An ordered monolayer of the thiol C12H26S (R-SH → RS* + ½ H2, R = dodecyl) on uncovered β-Mo2N (001) surface was studied in r²SCAN+rVV10 on rev-vdW-DF2 geometries (remark: this kind of calculation missed its lab check; r2SCAN+rVV10's magnetism here may be an artefact), where its optimal packing density in terms of energy per molecule, comparing 3.69 and 5.54 equals 3.69 molecules/nm².
Within r²SCAN+rVV10, one Ne atom in amorphous La2Si2O7 (at one cell's bottleneck, in a ring of 3 La, 2 Si and 5 O atoms, centred 1.39 Å from the nearest atom of the undisturbed glass, closest contact Ne to O 2.40 Å) (remark: not checked against measurements; a learned potential made the glass; bonds of the glass change; the energy may include a settling of the glass; the top is approximate, as no saddle converged) is found to have a permeation barrier (highest point on the lowest-barrier path through the glass, relative to the free gas) of 1.53 eV, a migration energy Em (deepest site to the peak of the lowest-barrier path across the glass) of 1.52 eV and a ZPE-corrected minus uncorrected permeation barrier of 0.03 eV.
Zn-substituted InAlP2 (P-4m2, 3.12% of In atoms replaced, dopant density 3.4×10²⁰ cm⁻³) (ordered alloy, periodic dopants in charge state q = 0, undoped lattice parameters from r2SCAN, w/o SOC) was studied in TASK on r²SCAN geometries (remark: not checked against measurements), where its energy of the conduction-band valley on the Γ→Z line at 0.21 of its length relative to the CB minimum, undoped host equals 0.113 eV, its Δ(E_valley − E_CBM) on doping for the conduction valley at fraction 0.21 from Γ toward Z equals -0.007 eV, its energy of the conduction valley at R relative to the band edge in the undoped host equals 0.117 eV and its change on doping in the energy of the conduction valley at R relative to the band edge equals -0.008 eV.
the reaction Pt(CH3)3(Cp)* + O* → Pt(CH2)(CH3)2(Cp)* + OH* on Pt(111) was studied in RPBE//rev-vdW-DF2 (remark: this method puts whole depositions too far uphill; an adsorbate's ring lies on the surface, and has nearly left its metal), where its reaction energy with each species adsorbed separately equals -0.69 eV.
The reaction Ga-O + HBr → Ga-Br + H-O of one molecule with one Ga-O bond in amorphous InGaZnO4 (at one 1.91 Å bond picked for a low product, with the attacked Ga bonded to 5 O, and the leaving O to 3 Ga at angles of 125° and 131° to the bond, in the product) was studied in r²SCAN+rVV10 (remark: a learned potential made the glass; other bonds change too; the molecule falls apart with no barrier), where its attacked-Ga Bader charge equals 1.87 e, its AIM charge on the departing oxygen atom equals -1.30 e, its AIM charge on the bromine atom from the reactant molecule equals -0.62 e and its partial charge (Bader) on the transferred H equals 0.62 e.
GaSb (F-43m) with Ge on 1.56% of the Sb sites (2.7×10²⁰ cm⁻³) (periodic array of neutral dopants, at the undoped r2SCAN+rVV10 lattice, no spin-orbit coupling) was studied in TASK on r²SCAN geometries (remark: not checked against measurements), where its M_rms·V_cell for dopant scattering of holes (q = 0.45 Å⁻¹, states 0.22 eV from Ev) equals 36 eV Å³.
layered hexagonal (held flat) AlN with In on 8.33% of the cation sites and La on 8.33% of the cation sites (stress-free, one quasi-random Al40In4La4N48 cell) was studied in r²SCAN+rVV10, where its CN_eff(Al) equals 4.1, its d_mean(Al), bond length equals 1.944 Å, its CN_eff(In) equals 4.8, its d_mean(In), bond length equals 2.164 Å, its CN_eff(La) equals 4.7 and its d_mean(La), bond length equals 2.327 Å.
P-4m2 InAlP2 doped with 1.4×10²¹ cm⁻³ C (12.5% of the In sites) (ordered alloy, periodic neutral dopants, undoped r2SCAN lattice parameters, site sym. m, w/o SOC) was studied in TASK on r²SCAN geometries (remark: not checked against measurements; another form is close in energy, and other methods may prefer it), where its supercell magnetic moment per dopant atom equals 1 μ_B, its C magnetic moment equals 0.39 μ_B and its contribution of C's neighbours to the magnetic moment equals 0.02 μ_B.
Interstitial H (0.9 Å outside the electrode's outer plane; nearest its centre are H at 0.0 Å, Al at 1.8 Å and Ti at 2.0 Å) in a stack of amorphous HfO2 layer between (001)-oriented Ti3AlC electrodes was studied in PBEsol on r²SCAN geometries (remark: atoms' shifts narrowly missed their lab check; one small model of the interface; the stack's own moments are left out), where its defect-induced Ti 2p XPS binding energy shift in the initial-state approximation, averaged over 2 atoms located 3.7 Å from the center of the defect equals -0.01 eV and its Hf 4f ΔBE due to the defect (initial state, single atom, r = 4.0 Å from the defect centre) equals -0.02 eV.
Within HSE06 ΔSCF on r²SCAN+rVV10 geometries, a surface O atom (bonded to H and Hf, and to W of the adsorbate; accepting an H bond from O, donating an H bond to O; 0.2 Å above the adsorbate-free surface's top heavy atom) beside reacted W(NtBu)2(NMe2)2 (turned into C12H31N4OW (with OH from the slab, on Hf and O)) on hydroxylated monoclinic HfO2(-111), with 2.3 terminal OH and 2.3 bridging OH per nm² (coverage 0.57 per nm²) (remark: its lab check passed, but had no case like this; other products may be lower) is found to have an O 1s binding energy (referenced to the vacuum level of the adsorbate-free surface, calibrated to one measured line) of 535.89 eV and an O 1s BE shift from the substrate signal of 0.70 eV.
An In atom (bonded to 5 O at 2.03 to 2.29 Å; 2.7 Å from the defect's centre; 1.3 Å into the amorphous InGaZnO4 from the interface) at an O vacancy (charge +2; 2.4 Å into the amorphous InGaZnO4 from the interface) in a stack of bilayer of a-HfO2 on top of a-InGaZnO4 was studied in PBEsol ΔSCF on HSE06 geometries (remark: atoms' shifts narrowly missed their lab check; one small model of the interface; includes a wider rearrangement of the stack; atoms move off their sites), where its In 3d XPS peak shift toward higher binding energy from the average position inside the amorphous InGaZnO4 before the defect is introduced equals 0.28 eV, its In 3d initial-state shift with respect to the average binding energy in the interior of the amorphous InGaZnO4 without the defect equals 0.23 eV and its ΔBE(In 3d), final-state component, w.r.t. avg. BE inside defect-free a-InGaZnO4 equals 0.05 eV.
Within r2SCAN meta-GGA, an In atom (bonded to 5 O; 1.79 Å from the defect) at an O vacancy with one H 3.5 Å away (charge -1; as H on metal; the missing O was bonded to 2 In and 1 Ga; the metals nearest to the vacant site are In at 1.7 Å, In at 1.8 Å, In at 2.1 Å, In at 3.0 Å and In at 3.6 Å) in a-InGaZnO (In:Ga:Zn = 4:1:1) (remark: such values missed their lab check, which had only other elements; a learned potential made the glass; it may ionize in a larger cell; metals trap two of the electrons, and in HSE06 such forms are almost never as stable as charge +1) is found to have a ¹¹⁵In C_Q of 122 MHz and an EFG asymmetry parameter η of 0.78.
Within r2SCAN meta-GGA, interstitial H near the interface of SiO2 on relaxed Si0.25Ge0.75(001) (1.8 Å into the Si0.25Ge0.75 from interface 2, bonded to 1 Ge + 1 Si at charge +1, bonded to 1 Si at charge -1, Fermi level at the VBM of Si0.25Ge0.75, against H2 molecules) (remark: one site in one model; not checked against measurements) is found to have a formation energy of the +1 charge state of 0.96 eV, a formation energy of the 0 charge state of 0.96 eV and a formation energy of the -1 charge state of 0.85 eV.
Within PBEsol on r²SCAN geometries, an extra Zr atom in amorphous Ni55W45 (relaxed from the largest voids, mean over sites) (remark: not checked against measurements; a learned potential made the glass) is found to have a solution energy with bulk zirconium as the reference state of -0.21 eV.
The Ag_{Si} defect in zinc-blende GeSi (an ordered alloy, charge -2, spin 1/2, about C1 symmetry, nucleus: Ge with 3 Si at 2.36 to 2.40 Å and 1 Ag at 2.46 Å, 3.93 Å from the atom with the most spin) was studied in r²SCAN on HSE06 geometries (remark: the isotropic part lacks core polarization), where its a_iso(⁷³Ge) equals -30.6 MHz and its ⁷³Ge anisotropic hf coupling A_aniso (A∥ = A_iso + 2A_aniso) equals -4.71 MHz.
Within r²SCAN+rVV10, an F atom (bonded to 2 Cu of the surface; F-surface Cu 2.05 to 2.10 Å; one of 2 alike) of reacted SF6 (split into F3S (with no bond to the surface) and 3 × F (on Cu)) on Cu(100) (clean surface) (surface coverage 0.99 nm⁻²) (remark: other products may be lower) is found to have a height h above the top non-H atom of the adsorbate-free slab of 1.6 Å.
Within DFT-LDA, rutile TiO2 with 1 Ti replaced by Sc and 1 by Sb in a supercell of 16 formula units (lowest arrangement found, stress-free, space group Fmmm, the ideal rutile cell's axes a ≤ b, single domain at 0 K and fixed strain) (remark: the same calculation in r2SCAN+rVV10 missed its lab check; a very soft mode makes the permittivity uncertain along one axis; functionals disagree over twofold along one direction; functionals disagree on whether it's polar; undoped rutile TiO2 comes out much too soft) is found to have a mean static relative permittivity of 1200, a static dielectric tensor component εaa of 405, a total (electronic + ionic) dielectric constant along b of 405 and a static k value in the c direction of 2790.
Within PBEsol ΔSCF on r²SCAN+rVV10 geometries, an O atom (bonded to P, and to Zr of the surface) of intact adsorbed BuPO3H2 on (-111)-oriented monoclinic ZrO2 after surface hydroxylation (4.5 × 10¹⁴ OH/cm² in bridging sites) (surface coverage 0.75 nm⁻²) (remark: its lab check passed, but had no case like this; at best metastable, as a reacted form is lower) is found to have an O 1s binding energy (referenced to the vacuum level of the adsorbate-free surface, calibrated to one measured line) of 536.02 eV and an O 1s BE shift from the substrate signal of 1.19 eV.
A Zn atom (neighbours O at 1.91, 1.96, 1.98 and 2.14 Å; nearest metal Ga at 3.17 Å; 2.46 Å from the defect) at interstitial H (charge +1; as a hydroxyl; nearest metals Ga at 2.4 Å, Zn at 2.5 Å, Zn at 2.6 Å, Ga at 2.8 Å and Ga at 3.1 Å) in a-GaZnO (Ga:Zn = 2:1) was studied in r2SCAN meta-GGA (remark: not checked against measurements; a learned potential made the glass; without the cell's charged background, about 0.2 eV higher per unit of positive charge; with the core hole its sign may differ), where its Zn 1s BE shift (initial state only) vs. mean Zn BE of the defect-free film equals 0.52 eV and its initial-state ΔBE(Zn 1s) vs. the same atom without the defect equals 0.76 eV.
hydrolysis of Si(OH)3–NHSi(CH3)3 (a cluster mimicking SiCN) at the Si–N bond promoted by H3PO4(aq) (3 extra explicit H2O, [etchant] = 1 M, associative pathway) was studied in ωB97M-V/SMD//B3LYP-D4 (remark: this method missed its lab check; in ωB97M-V/SMD it lies below a neighboring minimum, so is no barrier from that side), where its TS2 free energy referenced to the free reactants (H-transfer step, T = 25 °C) equals 16.3 kJ mol⁻¹.
Within HISS, the (Ge_{C}–H_{i}) defect complex in cubic diamond (C) (net spin moment: 0 μB for charge +1, 1 μB for charge 0) (remark: it has rearranged away from the named sites; the pair isn't bound at some charges; such values missed their lab check) is found to have a vertical emission energy for radiative electron capture at charge state +1 of 3.66 eV, a vertical defect-to-conduction-band transition energy, initial charge 0 of 4.54 eV, an Eem^vert (h⁺ capture, initial q = 0) of 1.48 eV and an optical ionization energy (vertical) for hole detrapping from charge +1 of 2.36 eV.
diffusion of subsurface N toward the Mo(111) surface (nitrogen overlayer of 5.8 atoms/nm² (3 per cell), most loosely bound atom migrating from its most stable interstitial site in the top 2.15 Å to its most stable adsorption site, others left adsorbed) was studied in rev-vdW-DF2 (remark: not checked against measurements), where its overall electronic energy barrier (w/o ZPVE) equals 1.38 eV, its ZPE correction to the activation energy equals -0.02 eV and its preexponential factor A at 300 °C equals 7e+12 s⁻¹.
CH3N(CH3)CH2CHN(CH3)CH3 transfer from adsorbed Co(CH3N(CH3)CH2CHN(CH3)CH3)Cl2 to the Si-terminated CoSi2(111) surface to leave adsorbed CoCl2 was studied in harmonic transition-state theory on optB88-vdW//rev-vdW-DF2 (remark: the same calculation in rev-vdW-DF2 missed its lab check on barriers; a bond is so stretched that an adsorbate may be little more than its pieces), where its log10 kf(200 °C) in s⁻¹ equals 12.6, its log10 kf(300 °C) in s⁻¹ equals 12.9 and its log10 kf(400 °C) in s⁻¹ equals 13.1.
the reaction Hf(NH3)CpCl2* → Hf(NH2)CpCl2* + H* on Hf/N-terminated HfN(100) was studied in harmonic transition-state theory on RPBE//rev-vdW-DF2 (remark: the barrier may be too low, as DFT didn't follow the whole path), where its log10 kf(200 °C) in s⁻¹ equals 8.6, its log10 kf(300 °C) in s⁻¹ equals 9.4, its log10 kf(400 °C) in s⁻¹ equals 10.0 and its log10 of the site-normalized backward rate constant in s⁻¹ at unit coverages, 300 °C equals -7.7.